The reaction F* + Hf(MeCp)2Me(OMe) → OMe* + Hf(MeCp)2MeF (Hf(MeCp)2Me(OMe) = methoxo(methyl)bis(methylcyclopentadienyl)hafnium) on amorphous Al2O3 with 7.2 F per nm² (2.22 nm² cell, gas at 10 Pa) was studied in transition-state theory on r2SCAN+rVV10 (remark: this method missed its lab check on sticking probabilities; a higher saddle may lie on the way; one patch of a glass that a learned potential made; the slab has a lower form), where its log10(r_net / s⁻¹) per site at 150 °C, competing reactions neglected equals -3.4, its log10(r_net / s⁻¹) per site at 250 °C, competing reactions neglected equals 0.8, its log10(r_net / s⁻¹) per site at 350 °C, competing reactions neglected equals 2.5 and its log10(r_net / s⁻¹) per site at 450 °C, competing reactions neglected equals 1.9.
Within transition-state theory on r2SCAN+rVV10, the reaction Hf(NMe2)4 → Hf(NMe2)3* + NMe2* (Hf(NMe2)4 = tetrakis(dimethylamido)hafnium) at a full inhibitor layer of butyltrihydroxysilane (bound by Si(nBu)(OH)3 → SiC4H11O3* + ½ H2; 5.1 per nm²), less one molecule per cell, on Ru(0001) (clean surface) (1.57 nm² cell, gas at 10 Pa) (remark: not checked against measurements; from a constrained structure, not a true saddle; the final products' energy is unknown; the reference layer relaxed to a lower form; with estimated vibrations) is found to have a log10(r_net / s⁻¹) per site at 150 °C, competing reactions neglected of -41.3, a log10(r_net / s⁻¹) per site at 250 °C, competing reactions neglected of -34.7 and a log10(r_net / s⁻¹) per site at 350 °C, competing reactions neglected of -30.2.
The reaction Mo(cht)(CO)2* + H2 → MoH(CO)2(cht·H)* (and then MoC9H10O2 leaves to the gas) on Si(100)-(2×1), with one H on each dimer atom, carrying the product of Mo(cht)(CO)3 → Mo(cht)(CO)2* + CO (1.18 nm² cell, gas at 10 Pa) was studied in transition-state theory on r2SCAN+rVV10 (remark: not checked against measurements; an upper limit; with estimated vibrations), where its log10(r_net / s⁻¹) per site at 150 °C, competing reactions neglected equals -9.8, its log10(r_net / s⁻¹) per site at 250 °C, competing reactions neglected equals -7.2, its log10(r_net / s⁻¹) per site at 350 °C, competing reactions neglected equals -5.4 and its log10(r_net / s⁻¹) per site at 450 °C, competing reactions neglected equals -4.1.
The reaction [C8H17S]* + Hf(NMe2)4 → NMe2* + [C8H17S]Hf(NMe2)3 (Hf(NMe2)4 = tetrakis(dimethylamido)hafnium) at a full inhibitor layer of 1-octanethiol (bound by OctSH → C8H17S* + ½ H2; 6.1 per nm²) on W(110) (clean surface) (1.48 nm² cell, gas at 10 Pa) was studied in transition-state theory on rev-vdW-DF2//r2SCAN+rVV10 (remark: not checked against measurements; an inhibitor lifts off the surface, over an unknown barrier; from a constrained structure, not a true saddle; the final products' energy is unknown; with estimated vibrations), where its log10(r_net / s⁻¹) per site at 150 °C, competing reactions neglected equals -130.1, its log10(r_net / s⁻¹) per site at 250 °C, competing reactions neglected equals -106.5 and its log10(r_net / s⁻¹) per site at 350 °C, competing reactions neglected equals -90.5.
The reaction Hf(OiPr)4 → C12H27HfO4* + H* (by C-H scission; Hf(OiPr)4 = tetraisopropoxohafnium) at a full inhibitor layer of butanethiol (bound by BuSH → C4H9S* + ½ H2; 6.1 per nm²) on Cu(111) (clean surface) (1.48 nm² cell, gas at 10 Pa) was studied in transition-state theory on rev-vdW-DF2//r2SCAN+rVV10 (remark: not checked against measurements; a surface atom is drawn up, over an unknown barrier; from a constrained structure, not a true saddle; the final products' energy is unknown; with estimated vibrations), where its log10(r_net / s⁻¹) per site at 150 °C, competing reactions neglected equals -38.0, its log10(r_net / s⁻¹) per site at 250 °C, competing reactions neglected equals -31.5 and its log10(r_net / s⁻¹) per site at 350 °C, competing reactions neglected equals -27.0.
The reaction [C6H6N]* + WCl5 → Cl* + [C6H6N]WCl4 at a full inhibitor layer of aniline (bound by aniline → C6H6N* + ½ H2; 4.5 per nm²) on clean TiN(100) surface (1.78 nm² cell, gas at 10 Pa) was studied in transition-state theory on optB88-vdW//r2SCAN+rVV10 (remark: not checked against measurements; from a constrained structure, not a true saddle; in the adsorbed product the ligand only bridges to the surface; its electronic state is in doubt; the adsorbed precursor is ionized, so this holds only at about one per cell; the separated products may be too high; the top may be a constrained point on the way into the layer; with estimated vibrations), where its log10(r_net / s⁻¹) per site at 250 °C, competing reactions neglected equals -13.8, its log10(r_net / s⁻¹) per site at 400 °C, competing reactions neglected equals -11.3 and its log10(r_net / s⁻¹) per site at 550 °C, competing reactions neglected equals -9.6.
Within transition-state theory on ωB97M-V//r2SCAN+rVV10, the reaction Mo(PhEt)2 → Mo(PhEt)* + PhEt (Mo(PhEt)2 = bis(ethylbenzene)molybdenum) on β-Si3N4(0001) with 6.0 OH and 6.0 NH per nm² (1.50 nm² cell, gas at 10 Pa) (remark: r2SCAN+rVV10 missed its lab check on sticking probabilities; a higher saddle may lie on the way; a lower path may exist; an upper limit; the final products' energy is unknown; the product isn't quite the equation's; the slab has a lower form; with estimated vibrations) is found to have a log10(r_net / s⁻¹) per site at 150 °C, competing reactions neglected of -18.9, a log10(r_net / s⁻¹) per site at 250 °C, competing reactions neglected of -15.6, a log10(r_net / s⁻¹) per site at 350 °C, competing reactions neglected of -13.3 and a log10(r_net / s⁻¹) per site at 450 °C, competing reactions neglected of -11.7.
Within transition-state theory on r2SCAN+rVV10, the reaction O-[C3H9Si]* + Ni(dmap)2 → O-Ni(dmap)* + [C3H9Si]dmap (Ni(dmap)2 = bis(1-dimethylamino-2-propoxo)nickel) at a full inhibitor layer of (dimethylamino)trimethylsilane (bound by SiMe3(NMe2) + H* → SiC3H9* + C2H7N; 2.8 per nm²), less one molecule per cell, on amorphous SiO2 with 4.1 OH per nm² (1.45 nm² cell, gas at 10 Pa) (remark: not checked against measurements; its electronic state is in doubt; one patch of a glass that a learned potential made; the slab has a lower form; with estimated vibrations) is found to have a log10(r_net / s⁻¹) per site at 150 °C, competing reactions neglected of -28.2, a log10(r_net / s⁻¹) per site at 250 °C, competing reactions neglected of -23.9 and a log10(r_net / s⁻¹) per site at 350 °C, competing reactions neglected of -20.9.
Within transition-state theory on r2SCAN+rVV10, the reaction O-H* + Hf(NMe2)4 → O-Hf(NMe2)3* + HNMe2 (Hf(NMe2)4 = tetrakis(dimethylamido)hafnium) at a full inhibitor layer of FC6H4NH2 (bound by FC6H4NH2 + OH* → C6H5NF* + H2O; 3.3 per nm²), less one molecule per cell, on amorphous HfO2 with 6.7 OH per nm² (1.19 nm² cell, gas at 10 Pa) (remark: not checked against measurements; one patch of a glass that a learned potential made; with estimated vibrations) is found to have a log10(r_net / s⁻¹) per site at 150 °C, competing reactions neglected of -0.2, a log10(r_net / s⁻¹) per site at 250 °C, competing reactions neglected of -1.4 and a log10(r_net / s⁻¹) per site at 350 °C, competing reactions neglected of -2.1.
Within transition-state theory on optB88-vdW//r2SCAN+rVV10, the reaction O-H* + MoO2Cl2 → O-MoO2Cl* + HCl at a full inhibitor layer of bis(dimethylamino)dimethylsilane (bound by SiMe2(NMe2)2 + H* → SiC4H12N* + C2H7N; 2.0 per nm²) on amorphous MoO3 with 4.1 OH per nm² (a model of molybdenum's native oxide) (1.46 nm² cell, gas at 10 Pa) (remark: not checked against measurements; from a constrained structure, not a true saddle; one patch of a glass that a learned potential made; with estimated vibrations) is found to have a log10(r_net / s⁻¹) per site at 250 °C, competing reactions neglected of -0.3, a log10(r_net / s⁻¹) per site at 400 °C, competing reactions neglected of -0.5 and a log10(r_net / s⁻¹) per site at 550 °C, competing reactions neglected of -0.5.
The reaction Si-H* + Hf(NEtMe)4 → Si-Hf(NEtMe)3* + HNEtMe (Hf(NEtMe)4 = tetrakis(ethylmethylamido)hafnium) on H-covered Si0.5Ge0.5(100)-(2×1) in which both atoms of every dimer carry one H each (1.22 nm² cell, gas at 10 Pa) was studied in transition-state theory on optB88-vdW//r2SCAN+rVV10 (remark: r2SCAN+rVV10 missed its lab check on sticking probabilities; crowded by its periodic images; one random arrangement of the alloy; with estimated vibrations), where its log10(r_net / s⁻¹) per site at 150 °C, competing reactions neglected equals 1.1, its log10(r_net / s⁻¹) per site at 250 °C, competing reactions neglected equals 0.0, its log10(r_net / s⁻¹) per site at 350 °C, competing reactions neglected equals -0.7 and its log10(r_net / s⁻¹) per site at 450 °C, competing reactions neglected equals -1.1.
The reaction Mo(CO)6 → Mo(CO)5* + CO* at a full inhibitor layer of butyltrihydroxysilane (bound by Si(nBu)(OH)3 → SiC4H11O3* + ½ H2; 5.2 per nm²) on Mo(110) (clean surface) (1.54 nm² cell, gas at 10 Pa) was studied in transition-state theory on rev-vdW-DF2//r2SCAN+rVV10 (remark: not checked against measurements; an inhibitor lifts off the surface, over an unknown barrier; from a constrained structure, not a true saddle; includes a rearrangement of the surface; other bonds change too; the final products' energy is unknown; the inhibitors move aside, over an unknown barrier; the reference layer relaxed to a lower form; with estimated vibrations), where its log10(r_net / s⁻¹) per site at 150 °C, competing reactions neglected equals -80.5, its log10(r_net / s⁻¹) per site at 250 °C, competing reactions neglected equals -65.8 and its log10(r_net / s⁻¹) per site at 350 °C, competing reactions neglected equals -55.8.
The reaction MoF6 → MoF4* + F* + F* (in which further bonds part too) on bare WC(0001), ending in W (0.88 nm² cell, gas at 10 Pa) was studied in transition-state theory on r2SCAN+rVV10 (remark: this method missed its lab check on sticking probabilities; a higher saddle may lie on the way; an upper limit; no saddle was found; other bonds change too), where its log10(r_net / s⁻¹) per site at 150 °C, competing reactions neglected equals 4.2, its log10(r_net / s⁻¹) per site at 250 °C, competing reactions neglected equals 4.2, its log10(r_net / s⁻¹) per site at 350 °C, competing reactions neglected equals 4.2 and its log10(r_net / s⁻¹) per site at 450 °C, competing reactions neglected equals 4.1.